Compound	Symmetry	Case	Method	Remark	Result
InN	-	F atom occupying a N lattice site, +2 charge state, 1 × 10²⁰ defects per cm³, excluding phonon scattering by free carriers	HSE06 (partly with r2SCAN force constants) + T-matrix and Boltzmann transport	the same calculation in r2SCAN missed its lab check on dopants that give free carriers	avg. phonon-defect scattering rate (ΔM only, f = 0.5 THz) 3.3e-05 ns⁻¹; avg. phonon-defect scattering rate (ΔM only, f = 1 THz) 0.00052 ns⁻¹; avg. phonon-defect scattering rate (ΔM only, f = 1.5 THz) 0.0026 ns⁻¹; avg. phonon-defect scattering rate (ΔM only, f = 2 THz) 0.0083 ns⁻¹; avg. phonon-defect scattering rate (ΔM only, f = 3 THz) 0.063 ns⁻¹; avg. phonon-defect scattering rate (ΔM only, f = 4 THz) 0.044 ns⁻¹
4H-SiC	-	Mg atom occupying a C lattice site, 4H, C k site, neutral charge state, off-site Mg (interstitial–vacancy-like), defect concentration 1×10²⁰ cm⁻³	r2SCAN + T-matrix and Boltzmann transport	this method missed its lab check	avg. phonon-defect scattering rate (ΔM only, f = 2 THz) 0.014 ns⁻¹; avg. phonon-defect scattering rate (ΔM only, f = 3 THz) 0.073 ns⁻¹; avg. phonon-defect scattering rate (ΔM only, f = 4 THz) 0.25 ns⁻¹; avg. phonon-defect scattering rate (ΔM only, f = 6 THz) 1.7 ns⁻¹; avg. phonon-defect scattering rate (ΔM only, f = 8 THz) 8.7 ns⁻¹; avg. phonon-defect scattering rate (ΔM only, f = 12 THz) 8.1 ns⁻¹
monoclinic HfO2	P21/c, #14	La atom occupying a Hf lattice site, -1 charge state, 1 × 10²⁰ defects per cm³, excluding phonon scattering by free carriers	r2SCAN + T-matrix and Boltzmann transport	this method missed its lab check on dopants that give free carriers; the host's anharmonic force constants fit less well than usual	avg. phonon-defect scattering rate (ΔM only, f = 1.5 THz) 0.061 ns⁻¹; avg. phonon-defect scattering rate (ΔM only, f = 2 THz) 0.22 ns⁻¹; avg. phonon-defect scattering rate (ΔM only, f = 3 THz) 1.8 ns⁻¹; avg. phonon-defect scattering rate (ΔM only, f = 4 THz) 7.3 ns⁻¹; avg. phonon-defect scattering rate (ΔM only, f = 6 THz) 11 ns⁻¹; avg. phonon-defect scattering rate (ΔM only, f = 8 THz) 9.6 ns⁻¹
AlN	-	Cl atom occupying a N lattice site, +2 charge state, 1 × 10²⁰ defects per cm³, excluding phonon scattering by free carriers	HSE06 (partly with r2SCAN force constants) + T-matrix and Boltzmann transport	the same calculation in r2SCAN missed its lab check on dopants that give free carriers	avg. phonon-defect scattering rate (ΔM only, f = 2 THz) 0.076 ns⁻¹; avg. phonon-defect scattering rate (ΔM only, f = 3 THz) 0.42 ns⁻¹; avg. phonon-defect scattering rate (ΔM only, f = 4 THz) 1.5 ns⁻¹; avg. phonon-defect scattering rate (ΔM only, f = 6 THz) 13 ns⁻¹; avg. phonon-defect scattering rate (ΔM only, f = 8 THz) 28 ns⁻¹; avg. phonon-defect scattering rate (ΔM only, f = 12 THz) 19 ns⁻¹
GaN	-	Nb atom occupying a Ga lattice site, +2 charge state, 1 × 10²⁰ defects per cm³, excluding phonon scattering by free carriers	PBEsol (partly with r2SCAN force constants) + T-matrix and Boltzmann transport	the same calculation in r2SCAN missed its lab check on dopants that give free carriers; from a small supercell, whose images affect the defect strongly	avg. phonon-defect scattering rate (ΔM only, f = 1 THz) 0.0056 ns⁻¹; avg. phonon-defect scattering rate (ΔM only, f = 1.5 THz) 0.031 ns⁻¹; avg. phonon-defect scattering rate (ΔM only, f = 2 THz) 0.11 ns⁻¹; avg. phonon-defect scattering rate (ΔM only, f = 3 THz) 0.86 ns⁻¹; avg. phonon-defect scattering rate (ΔM only, f = 4 THz) 7.2 ns⁻¹; avg. phonon-defect scattering rate (ΔM only, f = 6 THz) 8.4 ns⁻¹
Si	-	substitutional S impurity, q = +1, 1 unpaired spin, defect density 1e20 cm⁻³, without phonon-carrier scattering	HSE06 (partly with r2SCAN force constants) + T-matrix and Boltzmann transport	the same calculation in r2SCAN missed its lab check on dopants that give free carriers; leaves out scattering by the defect's spin or reorientation; from a small supercell, whose images affect the defect strongly	avg. phonon-defect scattering rate (ΔM only, f = 1 THz) 0.00052 ns⁻¹; avg. phonon-defect scattering rate (ΔM only, f = 1.5 THz) 0.0029 ns⁻¹; avg. phonon-defect scattering rate (ΔM only, f = 2 THz) 0.010 ns⁻¹; avg. phonon-defect scattering rate (ΔM only, f = 3 THz) 0.087 ns⁻¹; avg. phonon-defect scattering rate (ΔM only, f = 4 THz) 0.63 ns⁻¹; avg. phonon-defect scattering rate (ΔM only, f = 6 THz) 0.98 ns⁻¹
α-Al2O3	R-3c, #167	Si atom occupying an Al lattice site, +1 charge state, 1 × 10²⁰ defects per cm³, excluding phonon scattering by free carriers	r2SCAN + T-matrix and Boltzmann transport	this method missed its lab check on dopants that give free carriers	avg. phonon-defect scattering rate (ΔM only, f = 2 THz) 0.00012 ns⁻¹; avg. phonon-defect scattering rate (ΔM only, f = 3 THz) 0.00066 ns⁻¹; avg. phonon-defect scattering rate (ΔM only, f = 4 THz) 0.0023 ns⁻¹; avg. phonon-defect scattering rate (ΔM only, f = 6 THz) 0.019 ns⁻¹; avg. phonon-defect scattering rate (ΔM only, f = 8 THz) 0.12 ns⁻¹; avg. phonon-defect scattering rate (ΔM only, f = 12 THz) 0.19 ns⁻¹
cubic BN	F-43m, #216	Be atom occupying a B lattice site, -1 charge state, 1 × 10²⁰ defects per cm³, excluding phonon scattering by free carriers	PBEsol (partly with r2SCAN force constants) + T-matrix and Boltzmann transport	the same calculation in r2SCAN missed its lab check on dopants that give free carriers	avg. phonon-defect scattering rate (ΔM only, f = 3 THz) 0.00048 ns⁻¹; avg. phonon-defect scattering rate (ΔM only, f = 4 THz) 0.0015 ns⁻¹; avg. phonon-defect scattering rate (ΔM only, f = 6 THz) 0.0082 ns⁻¹; avg. phonon-defect scattering rate (ΔM only, f = 8 THz) 0.028 ns⁻¹; avg. phonon-defect scattering rate (ΔM only, f = 12 THz) 0.18 ns⁻¹; avg. phonon-defect scattering rate (ΔM only, f = 16 THz) 0.83 ns⁻¹
MgO	-	As atom occupying a Mg lattice site, +1 charge state, 1 × 10²⁰ defects per cm³, excluding phonon scattering by free carriers	r2SCAN + T-matrix and Boltzmann transport	this method missed its lab check on dopants that give free carriers	avg. phonon-defect scattering rate (ΔM only, f = 2 THz) 0.50 ns⁻¹; avg. phonon-defect scattering rate (ΔM only, f = 3 THz) 4.0 ns⁻¹; avg. phonon-defect scattering rate (ΔM only, f = 4 THz) 28 ns⁻¹; avg. phonon-defect scattering rate (ΔM only, f = 6 THz) 160 ns⁻¹; avg. phonon-defect scattering rate (ΔM only, f = 8 THz) 35 ns⁻¹; avg. phonon-defect scattering rate (ΔM only, f = 12 THz) 19 ns⁻¹
wurtzite ZnO	P63mc	Ti on Zn's site, charge +2, no free-carrier scattering, 1e20 defects/cm³	HSE06 (partly with r2SCAN force constants) + T-matrix and Boltzmann transport	the same calculation in r2SCAN missed its lab check on dopants that give free carriers	avg. phonon-defect scattering rate (ΔM only, f = 1.5 THz) 0.058 ns⁻¹; avg. phonon-defect scattering rate (ΔM only, f = 2 THz) 0.19 ns⁻¹; avg. phonon-defect scattering rate (ΔM only, f = 3 THz) 2.1 ns⁻¹; avg. phonon-defect scattering rate (ΔM only, f = 4 THz) 5.8 ns⁻¹
beta-Si3N4	-	Sc atom occupying a Si lattice site, -1 charge state, 1 × 10²⁰ defects per cm³, excluding phonon scattering by free carriers	PBEsol (partly with r2SCAN force constants) + T-matrix and Boltzmann transport	the same calculation in r2SCAN missed its lab check on dopants that give free carriers; this method makes the pure crystal's conductivity far too high	avg. phonon-defect scattering rate (ΔM only, f = 2 THz) 0.060 ns⁻¹; avg. phonon-defect scattering rate (ΔM only, f = 3 THz) 0.40 ns⁻¹; avg. phonon-defect scattering rate (ΔM only, f = 4 THz) 1.1 ns⁻¹; avg. phonon-defect scattering rate (ΔM only, f = 6 THz) 9.9 ns⁻¹; avg. phonon-defect scattering rate (ΔM only, f = 8 THz) 18 ns⁻¹; avg. phonon-defect scattering rate (ΔM only, f = 12 THz) 19 ns⁻¹
β-Ga2O3	C2/m	Sb on Ga's site, octahedral Ga site, charge +2, no free-carrier scattering, 1e20 defects/cm³	r2SCAN + T-matrix and Boltzmann transport	this method missed its lab check on dopants that give free carriers; the longest shear waves are probably too slow	avg. phonon-defect scattering rate (ΔM only, f = 1 THz) 0.048 ns⁻¹
C	Fd-3m	Zn on C's site, charge -2, no free-carrier scattering, 1e20 defects/cm³	HSE06 (partly with r2SCAN force constants) + T-matrix and Boltzmann transport	the same calculation in r2SCAN missed its lab check on dopants that give free carriers; from a small supercell, whose images affect the defect strongly	avg. phonon-defect scattering rate (ΔM only, f = 4 THz) 1.0 ns⁻¹; avg. phonon-defect scattering rate (ΔM only, f = 6 THz) 8.4 ns⁻¹; avg. phonon-defect scattering rate (ΔM only, f = 8 THz) 62 ns⁻¹; avg. phonon-defect scattering rate (ΔM only, f = 12 THz) 320 ns⁻¹; avg. phonon-defect scattering rate (ΔM only, f = 16 THz) 83 ns⁻¹; avg. phonon-defect scattering rate (ΔM only, f = 24 THz) 74 ns⁻¹
Ge	-	substitutional C impurity, neutral charge state, defect density 1×10²⁰ cm⁻³	HSE06 (partly with r2SCAN force constants) + T-matrix and Boltzmann transport	the same calculation in r2SCAN missed its lab check	avg. phonon-defect scattering rate (ΔM only, f = 0.5 THz) 0.0071 ns⁻¹; avg. phonon-defect scattering rate (ΔM only, f = 1 THz) 0.12 ns⁻¹; avg. phonon-defect scattering rate (ΔM only, f = 1.5 THz) 0.64 ns⁻¹; avg. phonon-defect scattering rate (ΔM only, f = 2 THz) 3.7 ns⁻¹; avg. phonon-defect scattering rate (ΔM only, f = 3 THz) 26 ns⁻¹; avg. phonon-defect scattering rate (ΔM only, f = 4 THz) 47 ns⁻¹
rutile SnO2	P42/mnm, #136	As atom occupying a Sn lattice site, +1 charge state, 1 × 10²⁰ defects per cm³, excluding phonon scattering by free carriers	HSE06 (partly with r2SCAN force constants) + T-matrix and Boltzmann transport	the same calculation in r2SCAN missed its lab check on dopants that give free carriers	avg. phonon-defect scattering rate (ΔM only, f = 1.5 THz) 0.11 ns⁻¹; avg. phonon-defect scattering rate (ΔM only, f = 2 THz) 0.37 ns⁻¹; avg. phonon-defect scattering rate (ΔM only, f = 3 THz) 2.6 ns⁻¹; avg. phonon-defect scattering rate (ΔM only, f = 4 THz) 15 ns⁻¹; avg. phonon-defect scattering rate (ΔM only, f = 6 THz) 26 ns⁻¹; avg. phonon-defect scattering rate (ΔM only, f = 8 THz) 17 ns⁻¹
wurtzite BeO	-	H atom occupying an O lattice site, +1 charge state, 1 × 10²⁰ defects per cm³, excluding phonon scattering by free carriers	PBEsol (partly with r2SCAN force constants) + T-matrix and Boltzmann transport	the same calculation in r2SCAN missed its lab check on dopants that give free carriers	avg. phonon-defect scattering rate (ΔM only, f = 3 THz) 0.13 ns⁻¹; avg. phonon-defect scattering rate (ΔM only, f = 4 THz) 0.39 ns⁻¹; avg. phonon-defect scattering rate (ΔM only, f = 6 THz) 1.7 ns⁻¹; avg. phonon-defect scattering rate (ΔM only, f = 8 THz) 4.7 ns⁻¹; avg. phonon-defect scattering rate (ΔM only, f = 12 THz) 30 ns⁻¹; avg. phonon-defect scattering rate (ΔM only, f = 16 THz) 51 ns⁻¹
GaP	-	Ta atom occupying a Ga lattice site, charge q = 0, 2S = 2, n_def = 1×10²⁰ cm⁻³	HSE06 (partly with r2SCAN force constants) + T-matrix and Boltzmann transport	the same calculation in r2SCAN missed its lab check; leaves out scattering by the defect's spin or reorientation; from a small supercell, whose images affect the defect strongly	avg. phonon-defect scattering rate (ΔM only, f = 0.5 THz) 0.024 ns⁻¹; avg. phonon-defect scattering rate (ΔM only, f = 1 THz) 0.54 ns⁻¹; avg. phonon-defect scattering rate (ΔM only, f = 1.5 THz) 5.6 ns⁻¹; avg. phonon-defect scattering rate (ΔM only, f = 2 THz) 79 ns⁻¹; avg. phonon-defect scattering rate (ΔM only, f = 3 THz) 42 ns⁻¹
rhombohedral ZnInGaO4	R3m, #160	As atom occupying an In lattice site, ordered cell, defect charge +2, defect density 1e20 cm⁻³, scattering by free carriers not included	r2SCAN + T-matrix and Boltzmann transport	this method missed its lab check on dopants that give free carriers; the real, disordered material conducts heat much less well	avg. phonon-defect scattering rate (ΔM only, f = 0.5 THz) 0.0018 ns⁻¹; avg. phonon-defect scattering rate (ΔM only, f = 1 THz) 0.028 ns⁻¹; avg. phonon-defect scattering rate (ΔM only, f = 1.5 THz) 0.15 ns⁻¹; avg. phonon-defect scattering rate (ΔM only, f = 2 THz) 0.40 ns⁻¹; avg. phonon-defect scattering rate (ΔM only, f = 3 THz) 11 ns⁻¹; avg. phonon-defect scattering rate (ΔM only, f = 4 THz) 9.1 ns⁻¹
InP	-	Cd atom occupying an In lattice site, -1 charge state, 1 × 10²⁰ defects per cm³, excluding phonon scattering by free carriers	PBEsol (partly with r2SCAN force constants) + T-matrix and Boltzmann transport	the same calculation in r2SCAN missed its lab check on dopants that give free carriers	avg. phonon-defect scattering rate (ΔM only, f = 0.5 THz) 2.7e-05 ns⁻¹; avg. phonon-defect scattering rate (ΔM only, f = 1 THz) 0.00068 ns⁻¹; avg. phonon-defect scattering rate (ΔM only, f = 1.5 THz) 0.010 ns⁻¹; avg. phonon-defect scattering rate (ΔM only, f = 2 THz) 0.055 ns⁻¹; avg. phonon-defect scattering rate (ΔM only, f = 3 THz) 0.0070 ns⁻¹
c-BAs	-	Zn atom occupying a B lattice site, -1 charge state, 1 × 10²⁰ defects per cm³, excluding phonon scattering by free carriers	r2SCAN + T-matrix and Boltzmann transport	this method missed its lab check on dopants that give free carriers	avg. phonon-defect scattering rate (ΔM only, f = 1.5 THz) 0.13 ns⁻¹; avg. phonon-defect scattering rate (ΔM only, f = 2 THz) 0.49 ns⁻¹; avg. phonon-defect scattering rate (ΔM only, f = 3 THz) 4.0 ns⁻¹; avg. phonon-defect scattering rate (ΔM only, f = 4 THz) 30 ns⁻¹; avg. phonon-defect scattering rate (ΔM only, f = 6 THz) 21 ns⁻¹; avg. phonon-defect scattering rate (ΔM only, f = 8 THz) 12 ns⁻¹
AlAs	-	H atom occupying an As lattice site, 1×10²⁰ cm⁻³ defects in the +2 charge state, H displaced from the lattice site on relaxation, without phonon–carrier scattering	HSE06 (partly with r2SCAN force constants) + T-matrix and Boltzmann transport	the same calculation in r2SCAN missed its lab check on dopants that give free carriers	avg. phonon-defect scattering rate (ΔM only, f = 0.5 THz) 0.015 ns⁻¹; avg. phonon-defect scattering rate (ΔM only, f = 1 THz) 0.23 ns⁻¹; avg. phonon-defect scattering rate (ΔM only, f = 1.5 THz) 1.2 ns⁻¹; avg. phonon-defect scattering rate (ΔM only, f = 2 THz) 3.8 ns⁻¹; avg. phonon-defect scattering rate (ΔM only, f = 3 THz) 23 ns⁻¹; avg. phonon-defect scattering rate (ΔM only, f = 4 THz) 71 ns⁻¹
zinc blende Ge0.5Si0.5	-	Re atom occupying a Ge lattice site, ordered cell, defect charge -1, defect density 1e20 cm⁻³, scattering by free carriers not included	PBEsol (partly with r2SCAN force constants) + T-matrix and Boltzmann transport	the same calculation in r2SCAN missed its lab check on dopants that give free carriers; the real, disordered material conducts heat much less well	avg. phonon-defect scattering rate (ΔM only, f = 0.5 THz) 0.032 ns⁻¹; avg. phonon-defect scattering rate (ΔM only, f = 1 THz) 0.71 ns⁻¹; avg. phonon-defect scattering rate (ΔM only, f = 1.5 THz) 8.1 ns⁻¹; avg. phonon-defect scattering rate (ΔM only, f = 2 THz) 120 ns⁻¹; avg. phonon-defect scattering rate (ΔM only, f = 3 THz) 32 ns⁻¹; avg. phonon-defect scattering rate (ΔM only, f = 4 THz) 32 ns⁻¹
zinc blende BP	-	N atom occupying a P lattice site, neutral charge state, defect density 1×10²⁰ cm⁻³	r2SCAN + T-matrix and Boltzmann transport	this method missed its lab check	avg. phonon-defect scattering rate (ΔM only, f = 1.5 THz) 0.010 ns⁻¹; avg. phonon-defect scattering rate (ΔM only, f = 2 THz) 0.032 ns⁻¹; avg. phonon-defect scattering rate (ΔM only, f = 3 THz) 0.16 ns⁻¹; avg. phonon-defect scattering rate (ΔM only, f = 4 THz) 0.52 ns⁻¹; avg. phonon-defect scattering rate (ΔM only, f = 6 THz) 3.0 ns⁻¹; avg. phonon-defect scattering rate (ΔM only, f = 8 THz) 14 ns⁻¹
GaAs	-	Re atom occupying a Ga lattice site, neutral charge state, defect density 1×10²⁰ cm⁻³	PBEsol (partly with r2SCAN force constants) + T-matrix and Boltzmann transport	the same calculation in r2SCAN missed its lab check; from a small supercell, whose images affect the defect strongly	avg. phonon-defect scattering rate (ΔM only, f = 0.5 THz) 0.042 ns⁻¹; avg. phonon-defect scattering rate (ΔM only, f = 1 THz) 1.3 ns⁻¹; avg. phonon-defect scattering rate (ΔM only, f = 1.5 THz) 40 ns⁻¹; avg. phonon-defect scattering rate (ΔM only, f = 2 THz) 39 ns⁻¹; avg. phonon-defect scattering rate (ΔM only, f = 3 THz) 21 ns⁻¹; avg. phonon-defect scattering rate (ΔM only, f = 4 THz) 13 ns⁻¹